Calculated properties

compound, space group, case, theory, remark, result
ordered Hf0.5Zr0.5O2, Pc, "pair made of Si on the Hf site and Ta on the Hf site, polar orthorhombic phase, Hf and Zr in alternate (001) planes, charge 0, spin 1/2, about C1 symmetry, nucleus: Hf with 7 O at 2.03 to 2.29 Å, 3.74 Å from the atom with the most spin", PBEsol on HSE06 geometries, this charge is never the stable one, Voronoi spin population of the atom 0.010 electrons
Cu_i near the a-HfO2/a-In3GaZn2O8 interface, -, "0.5 Å into the amorphous In3GaZn2O8 from interface 2, bonded to 4 O + 1 Zn at charge +3, bonded to 2 O + 1 Zn at charge +1", r2SCAN meta-GGA, one site in one model; the glass itself may hold the carrier; includes a wider rearrangement of the stack; not converged with the cell's size, (+3/+2) charge transition level above the VBM of amorphous In3GaZn2O8 0.19 eV
reaction Ni(tmeda)Cl2* → Ni(CH3N(CH2)CH2CH2N(CH3)CH3)Cl2* + H* on Ni/Si-terminated NiSi(111) precovered with 3.9 I per nm², -, "1.54 nm² cell, tmeda: tetramethylethylenediamine", rev-vdW-DF2, "this method missed its lab check on clean surfaces' barriers; the barrier may be too high, as the path starts above the reactants' lowest state; the barrier may be too low, as DFT didn't follow the whole path; any barrier to entering the layer is left out", "transition-state level on the energy profile, with the gas-phase reactant as zero 0.28 eV"
Ga2O3 in the amorphous phase, -, "O atom (neighbours Ga at 1.86 Å (which has 4 O), Ga at 1.88 Å (5 O), Ga at 1.95 Å (5 O)), defect-free, quenched sample 6, 1 eV broadening, energy scale calibrated to ZnO's measured peak", LAK with a full core hole on r²SCAN geometries, not checked against measurements; a learned potential made the glass, "oxygen K-edge photoabsorption cross section at peak 1 of 3 1.18 Mb; O K-edge XANES peak height (absolute cross section, 2nd of 3 peaks) 1.01 Mb; O K-edge absorption cross section at the 3rd of 3 peaks 0.58 Mb"
the gas-phase ion-pair formation e⁻ + NbCl4(OtBu) → NbCl3(OtBu)⁺ + Cl⁻ + e⁻, -, -, r²SCAN-D4//ωB97X-D3(BJ), not checked against measurements, thermodynamic threshold (T = 0 K) 6.38 eV
wurtzite gallium(III) nitride, P63mc, "pair made of In on the Ga site and Mn on the Ga site, charge +2, spin 1, about C1 symmetry, nucleus: Ga with 4 N at 1.92 to 2.05 Å, 3.19 Å from the atom with the most spin", PBEsol on HSE06 geometries, -, ⁶⁹Ga quadrupolar coupling constant CQ 30.7 MHz; Voronoi spin population of the atom 0.010 electrons
"electron-impact appearance of F⁺ from gaseous BF3(py), with neutral BF2(py) and 2 e⁻ as co-products", -, py: pyridine, CCSD(T)//ωB97X-D3(BJ), not checked against measurements, thermodynamic threshold (T = 0 K) 23.16 eV
gas-phase dissociation Cu(nacnac)(PF3) → Cu(PF3) + nacnac, -, "nacnac: N,N'-dimethyl-2,4-pentanediiminato", ωB97M-V//ωB97X-D3(BJ), not checked against measurements, bond dissociation energy (BDE) at 0 K 4.44 eV